Crystal, Symmetry, Theory, Remark, Result
Sc3AuGa2, P4/mmm, DFT (PBEsol), -, elastic constant C44 65.52 GPa; Poisson's ratio (Hill average) 0.310; longitudinal speed of sound in a polycrystal 4.590 km/s; transverse speed of sound in a polycrystal 2.410 km/s; elastic Debye temperature 303.6 K
RhBiS2, R-3m, PET-OMat-S (machine-learned potential), -, elastic constant C44 3.43 GPa; Poisson's ratio (Hill average) 0.400
Zn3Se2S, I-4m2, DFT (r2SCAN), -, elastic constant C44 44.69 GPa; Poisson's ratio (Hill average) 0.300; longitudinal speed of sound in a polycrystal 4.783 km/s; transverse speed of sound in a polycrystal 2.554 km/s; elastic Debye temperature 305.7 K
W2Fe3P, P63/mmc, SevenNet-0 (machine-learned potential), -, elastic constant C44 49.08 GPa; Poisson's ratio (Hill average) 0.355; longitudinal speed of sound in a polycrystal 4.929 km/s; transverse speed of sound in a polycrystal 2.338 km/s; elastic Debye temperature 341.2 K
Ba3Mo2O9, R-3c, PET-OMAD-S (machine-learned potential), -, elastic constant C44 13.47 GPa; highest zone-centre vibration of the computed cell 820.4 cm⁻¹; Poisson's ratio (Hill average) 0.330; longitudinal speed of sound in a polycrystal 4.282 km/s; transverse speed of sound in a polycrystal 2.156 km/s; elastic Debye temperature 295.8 K
LiRhS2, P-3m1, MACE-MPA-0 (machine-learned potential), -, elastic constant C44 27.31 GPa; Poisson's ratio (Hill average) 0.281; longitudinal speed of sound in a polycrystal 5.176 km/s; transverse speed of sound in a polycrystal 2.854 km/s; elastic Debye temperature 374.5 K
HfPd2Si2, I4/mmm, PET-MAD-S 1.6 (machine-learned potential), doubtful: the cell is unstable against strain in DFT, elastic constant C44 51.56 GPa; Poisson's ratio (Hill average) 0.385; longitudinal speed of sound in a polycrystal 4.941 km/s; transverse speed of sound in a polycrystal 2.136 km/s; elastic Debye temperature 288.5 K
MgCd4Zn3S8, P3m1, PET-OMat-S (machine-learned potential), -, elastic constant C44 19.05 GPa; Poisson's ratio (Hill average) 0.332
SrPdZnSn2, P4/nmm, MACE-MPA-0 (machine-learned potential), -, elastic constant C44 16.24 GPa; Poisson's ratio (Hill average) 0.356; longitudinal speed of sound in a polycrystal 3.355 km/s; transverse speed of sound in a polycrystal 1.585 km/s; elastic Debye temperature 183.2 K
Ti4NiZn, P4/mmm, PET-OMat-S (machine-learned potential), -, elastic constant C44 85.68 GPa; Poisson's ratio (Hill average) 0.317; longitudinal speed of sound in a polycrystal 5.681 km/s; transverse speed of sound in a polycrystal 2.942 km/s; elastic Debye temperature 393.4 K
SrZnBiSb, I4/mmm, DFT (PBEsol), -, elastic constant C44 21.80 GPa; Poisson's ratio (Hill average) 0.252; longitudinal speed of sound in a polycrystal 3.149 km/s; transverse speed of sound in a polycrystal 1.814 km/s; elastic Debye temperature 198.3 K
lithium aluminum disulfide, I-42d, WC, -, elastic constant C44 32.16 GPa; Poisson's ratio (Hill average) 0.315; longitudinal speed of sound in a polycrystal 5.988 km/s; transverse speed of sound in a polycrystal 3.113 km/s; elastic Debye temperature 382.9 K
NbMoCo4, P-3m1, SevenNet-0 (machine-learned potential), -, elastic constant C44 26.84 GPa; Poisson's ratio (Hill average) 0.412; longitudinal speed of sound in a polycrystal 5.357 km/s; transverse speed of sound in a polycrystal 2.072 km/s; elastic Debye temperature 301.5 K
Ru4FeIr4, I4/mmm, PET-OMat-S (machine-learned potential), -, elastic constant C44 255.5 GPa; Poisson's ratio (Hill average) 0.128; longitudinal speed of sound in a polycrystal 5.396 km/s; transverse speed of sound in a polycrystal 3.524 km/s; elastic Debye temperature 479.7 K
Sr2PdAg3Zn4, P-4m2, PET-OMAD-S (machine-learned potential), -, elastic constant C44 18.65 GPa; Poisson's ratio (Hill average) 0.407
NaLiMnBr4, I-4, DFT (PBEsol), -, elastic constant C44 3.28 GPa; highest zone-centre vibration of the computed cell 304.4 cm⁻¹; largest spin moment on one atom 4.326 μB; Poisson's ratio (Hill average) 0.369; longitudinal speed of sound in a polycrystal 1.763 km/s; transverse speed of sound in a polycrystal 0.802 km/s
Ru4Ir4Co, I4/mmm, PET-OMat-S (machine-learned potential), -, elastic constant C44 245.0 GPa; Poisson's ratio (Hill average) 0.227; longitudinal speed of sound in a polycrystal 5.836 km/s; transverse speed of sound in a polycrystal 3.469 km/s; elastic Debye temperature 477.0 K
Zr4AuGa, P4/mcc, PET-OMat-S (machine-learned potential), -, elastic constant C44 41.60 GPa; Poisson's ratio (Hill average) 0.407; longitudinal speed of sound in a polycrystal 3.949 km/s; transverse speed of sound in a polycrystal 1.561 km/s; elastic Debye temperature 191.2 K
Fe3Co2Pt, P-3m1, DFT (PBEsol), -, elastic constant C44 28.80 GPa; largest spin moment on one atom 2.793 μB
Zr2Pt2SnSi, R3m, DFT (PBEsol), -, elastic constant C44 62.77 GPa; Poisson's ratio (Hill average) 0.311; longitudinal speed of sound in a polycrystal 4.969 km/s; transverse speed of sound in a polycrystal 2.603 km/s; elastic Debye temperature 319.6 K
BaAlSiF, P4/nmm, DFT (PBEsol), -, elastic constant C44 38.09 GPa; Poisson's ratio (Hill average) 0.275; longitudinal speed of sound in a polycrystal 4.708 km/s; transverse speed of sound in a polycrystal 2.623 km/s; elastic Debye temperature 314.6 K
CaCuBi, P-62m, PET-MAD-S 1.6 (machine-learned potential), -, elastic constant C44 36.40 GPa; Poisson's ratio (Hill average) 0.278; longitudinal speed of sound in a polycrystal 3.448 km/s; transverse speed of sound in a polycrystal 1.912 km/s; elastic Debye temperature 221.1 K
BaPt2Zn2, I4/mmm, MACE-MPA-0 (machine-learned potential), -, elastic constant C44 32.02 GPa; Poisson's ratio (Hill average) 0.365; longitudinal speed of sound in a polycrystal 3.349 km/s; transverse speed of sound in a polycrystal 1.544 km/s; elastic Debye temperature 186.1 K
Y3RhGa3Sn2, P-62m, PET-MAD-S 1.6 (machine-learned potential), -, elastic constant C44 57.44 GPa; Poisson's ratio (Hill average) 0.238; longitudinal speed of sound in a polycrystal 4.310 km/s; transverse speed of sound in a polycrystal 2.527 km/s; elastic Debye temperature 299.0 K
Cd3Hg2S4Se, I-4m2, Stillinger-Weber (force field), -, elastic constant C44 35.79 GPa; Poisson's ratio (Hill average) 0.275; longitudinal speed of sound in a polycrystal 4.093 km/s; transverse speed of sound in a polycrystal 2.280 km/s; elastic Debye temperature 256.7 K
Ta4Cu3, P6/mmm, PET-OMAD-S (machine-learned potential), -, elastic constant C44 69.32 GPa; Poisson's ratio (Hill average) 0.308; longitudinal speed of sound in a polycrystal 4.476 km/s; transverse speed of sound in a polycrystal 2.356 km/s; elastic Debye temperature 318.8 K
Fe2Sb3, R-3c, PET-OMat-S (machine-learned potential), -, elastic constant C44 84.60 GPa; Poisson's ratio (Hill average) 0.340; longitudinal speed of sound in a polycrystal 4.417 km/s; transverse speed of sound in a polycrystal 2.173 km/s; elastic Debye temperature 270.7 K
Cs2InBr4Cl, I4mm, DFT (r2SCAN), -, elastic constant C44 1.96 GPa; energy of mixing from Cs2InCl5 and Cs2InBr5 in the I4mm structure 0.435 meV/atom; Poisson's ratio (Hill average) 0.366; longitudinal speed of sound in a polycrystal 1.923 km/s; transverse speed of sound in a polycrystal 0.884 km/s; elastic Debye temperature 86.25 K
Pt2NiAg, R-3m, EAM (force field), -, elastic constant C44 40.60 GPa; Poisson's ratio (Hill average) 0.370; longitudinal speed of sound in a polycrystal 3.995 km/s; transverse speed of sound in a polycrystal 1.817 km/s; elastic Debye temperature 252.3 K
BaLaAl2Ge2, P-3m1, PET-OMAD-S (machine-learned potential), -, elastic constant C44 41.98 GPa; Poisson's ratio (Hill average) 0.258; longitudinal speed of sound in a polycrystal 4.262 km/s; transverse speed of sound in a polycrystal 2.433 km/s; elastic Debye temperature 274.4 K
Ni8Sb, I4/mmm, PET-OMat-S (machine-learned potential), -, elastic constant C44 85.62 GPa; Poisson's ratio (Hill average) 0.347; longitudinal speed of sound in a polycrystal 5.370 km/s; transverse speed of sound in a polycrystal 2.597 km/s; elastic Debye temperature 383.1 K
La3RhPt2In3, P-62m, MACE-MPA-0 (machine-learned potential), -, elastic constant C44 43.44 GPa; Poisson's ratio (Hill average) 0.347; longitudinal speed of sound in a polycrystal 3.515 km/s; transverse speed of sound in a polycrystal 1.701 km/s; elastic Debye temperature 197.1 K